First-principles data

At the r2SCAN+rVV10 level, amorphous Si67B33 oxynitride with 14% N (remark: a learned potential made the glass) shows an average Z*(B) of 2.12 e, an average Z*(N) of -1.88 e, an average Z*(O) of -1.64 e and an average Z*(Si) of 3.22 e.

At the r2SCAN+rVV10 level, amorphous Hf71Ta12Al10Zr7 oxide (remark: a learned potential made the glass) shows an average Z*(Al) of 3.17 e, an average Z*(Hf) of 5.01 e, an average Z*(O) of -2.44 e, an average Z*(Ta) of 5.76 e and an average Z*(Zr) of 5.11 e.

At the r2SCAN+rVV10 level, amorphous Ge55Si45 oxide (remark: a learned potential made the glass; the cells have voids) shows an average Z*(Ge) of 3.20 e, an average Z*(O) of -1.62 e and an average Z*(Si) of 3.27 e.

At the r2SCAN+rVV10 level, Ti0.56Ta0.25Bi0.19O2.03 glass (remark: a learned potential made the glass) shows an average Z*(Bi) of 4.59 e, an average Z*(O) of -2.64 e, an average Z*(Ta) of 6.42 e and an average Z*(Ti) of 5.10 e.

According to r2SCAN+rVV10, SiBOxNy glass (Si:B = 73:27, O:N = 27:73) (remark: a learned potential made the glass) has an average Z*(B) of 2.07 e, an average Z*(N) of -2.25 e, an average Z*(O) of -1.90 e and an average Z*(Si) of 3.27 e.

At the r2SCAN+rVV10 level, Si0.48Al0.32B0.2O1.74 glass (remark: a learned potential made the glass) shows an average Z*(Al) of 2.68 e, an average Z*(B) of 2.18 e, an average Z*(O) of -1.62 e and an average Z*(Si) of 3.18 e.

According to r2SCAN+rVV10, amorphous Sn71Ga29 oxide (remark: a learned potential made the glass) has an average Z*(Ga) of 3.09 e, an average Z*(O) of -2.05 e and an average Z*(Sn) of 4.10 e.

According to r2SCAN+rVV10, Si0.35Se0.65 glass (remark: a learned potential made the glass) has an average Z*(Se) of -1.11 e and an average Z*(Si) of 2.07 e.

At the r2SCAN+rVV10 level, Ta0.77Si0.23O2.385 glass (remark: a learned potential made the glass) shows an average Z*(O) of -2.32 e, an average Z*(Si) of 4.02 e and an average Z*(Ta) of 5.99 e.

According to r2SCAN+rVV10, amorphous Si71Al23B6 oxide (remark: a learned potential made the glass) has an average Z*(Al) of 2.65 e, an average Z*(B) of 2.20 e, an average Z*(O) of -1.63 e and an average Z*(Si) of 3.20 e.

According to r2SCAN+rVV10, Si–C–N glass (39 at.% Si, 25 at.% C and 36 at.% N, mass density 3.017 g cm⁻³) (remark: a learned potential made the glass) has an average Z*(C) of -1.13 e, an average Z*(N) of -2.71 e and an average Z*(Si) of 3.27 e.

According to r2SCAN+rVV10, Zn0.48Mg0.3In0.12Ga0.1O1.11 glass (remark: a learned potential made the glass) has an average Z*(Ga) of 2.72 e, an average Z*(In) of 3.06 e, an average Z*(Mg) of 2.01 e, an average Z*(O) of -2.00 e and an average Z*(Zn) of 2.04 e.

According to r2SCAN+rVV10, SiCaOxNy glass (Si:Ca = 68:32, O:N = 40:60) (remark: a learned potential made the glass) has an average Z*(Ca) of 2.41 e, an average Z*(N) of -2.35 e, an average Z*(O) of -2.01 e and an average Z*(Si) of 3.08 e.

At the r2SCAN+rVV10 level, SiBOxNy glass (Si:B = 83:17, O:N = 40:60) (remark: a learned potential made the glass; the cells have voids) shows an average Z*(B) of 2.00 e, an average Z*(N) of -2.19 e, an average Z*(O) of -1.87 e and an average Z*(Si) of 3.25 e.

At the r2SCAN+rVV10 level, amorphous In55Si25Al13Zn7 oxide (remark: a learned potential made the glass) shows an average Z*(Al) of 2.80 e, an average Z*(In) of 3.20 e, an average Z*(O) of -1.94 e, an average Z*(Si) of 3.24 e and an average Z*(Zn) of 2.10 e.

According to r2SCAN+rVV10, amorphous Si95Ca5 oxide (remark: a learned potential made the glass) has an average Z*(Ca) of 2.31 e, an average Z*(O) of -1.62 e and an average Z*(Si) of 3.21 e.